DFT results

We ran HSE03 on MoCr2Si6 [C222] and found that its theoretical band gap is 0.94 eV.